Computed values

When Zn(Bi) in Y2BiO2 in I4/mmm (1 in 5) is calculated with GGA-PBEsol, the ΔE_sub is 1.67 eV.
We ran r²SCAN on V(N)^0 (next to 6 Ta) in Ta2NbN3 in P63/mmc (48-atom cell) and found that its average outward breathing displacement of the defect's nearest neighbours is 0.042 Å and its max. displacement of host atoms is 0.043 Å.
When Ca2Pd3Bi in R-3m is calculated with r²SCAN, the enthalpy of formation is -0.69 eV/atom.
We ran MS-B86bl on a (110)-oriented surface of Sn3Se4 in C2/m (11.5 Å film) (remark: doubtful: it includes the strain energy of another functional's geometry) and found that its surface energy γ is 0.14 J/m^2.
We ran HSE06 on Pb2CdSnTe4 in P2/m and found that its calculated energy gap between occupied and unoccupied states is 0.000 eV.
We ran HSE12 on Sb(Ag) in 3R-silver indium oxide (1 in 7) and found that its calculated energy gap between occupied and unoccupied states is 1.067 eV and its total magnetization of the cell is 2 μB.
When a neutral Co vacancy (next to 12 Co, 3 Mo and 1 Ta) in Ta2MoCo8Ni in P3m1 (36-atom cell) is calculated with r²SCAN, the average outward breathing displacement of the defect's nearest neighbours is 0.006 Å and the max. displacement of host atoms is 0.053 Å.
We ran HSE06 on Zr(Y) in Y2Sc5N7 in Immm (1 in 4) and found that its calculated largest Eg near the Fermi energy is 0.824 eV and its calculated energy gap between occupied and unoccupied states is 0.000 eV.
When the (001) surface of CrB-type SrGe in Cmcm (14.5 Å film) is calculated with GGA-PBEsol, the density of states N(E) averaged over approximately EF ± 0.2 eV is 0.258 states/eV per atom.
We ran r2SCAN-L on Au(Cu) in a sheet of Cu2CrS4 (1 in 8) and found that its E_vac − E_CBM is 5.14 eV.
When La(Ba) in MgZn2-type BaMg2 (1 in 12) is calculated with mBEEF (remark: doubtful: it includes the strain energy of another functional's geometry), the ΔE_sub is 0.13 eV.
We ran TM on a sheet of WMoS3Se in P2/m (2 layers) and found that its ionization energy is 5.65 eV.
We ran AM05 on a (10-10)-oriented surface of Au2Sn3 in R-3c (8.4 Å film) (remark: doubtful: it includes the strain energy of another functional's geometry) and found that its surface energy γ is 0.44 J/m^2.
We ran PET-OMat-S (machine-learned potential) on V2PdAgS4 in P-3m1 and found that its Hill shear modulus is 37.78 GPa, its modulus of elasticity (Hill average) is 100.0 GPa, its elastic stiffness constant C11 is 134.6 GPa, its elastic stiffness constant C12 is 46.08 GPa, its elastic stiffness constant C13 is 60.25 GPa and its elastic stiffness constant C33 is 312.7 GPa.
When Na substituting for Ag in AgNO3 in P21212 (1 in 8) is calculated with r2SCAN+SOC, the ΔE_sub is -3.48 eV.
We ran LDA on the (100) surface of TaCoNi in I4mm (7.8 Å film) and found that its density of states N(E) averaged over approximately EF ± 0.2 eV is 0.824 states/eV per atom, its spin polarization ratio near the Fermi energy is -22.52 % and its largest on-site spin moment is 0.694 μB.
We ran EAM (force field) on MoW3Pt8 in C2/m and found that its highest Γ-point phonon frequency of the simulation cell is 186.1 1/cm and its mixing energy relative to WPt2 and MoPt2 in the Immm structure is -0.491 meV/atom.
We ran r2SCAN+D3(BJ)-ATM on Pd(Si) in tantalum disilicide (TaSi2) in P3212 (1 in 18) and found that its density of states N(E) averaged over approximately EF ± 0.4 eV is 0.284 states/eV per atom.
When a (001)-oriented surface of RhAu8 in I4/mmm (4.1 Å film) is calculated with GGA-PBEsol, the surface energy γ is 1.39 J/m^2.
We ran GW (G0W0@r2SCAN) on a (11-20)-oriented surface of MgLaCuP2 in P3m1 (6.2 Å film) and found that its calculated smallest direct gap is 1.490 eV.
We ran HSE12s on a (010)-oriented surface of La2C2O in C2/c (6.4 Å film) and found that its electron work function is 1.95 eV.
We ran r²SCAN on a (110)-oriented surface of SrMg2Au in Cmcm (12.3 Å film) and found that its electron work function is 3.44 eV.
When V(N)^0 in LaNi2GeN in C2/c (30-atom cell, from the pure elements) is calculated with r2SCAN+rVV10 (remark: doubtful: it includes the strain energy of another functional's geometry), the defect formation enthalpy ΔHf is 1.55 eV.
We ran GGA-PBEsol on a (110)-oriented surface of HgZnSe2 in I-42d (4.2 Å film) and found that its calculated smallest direct gap is 1.666 eV.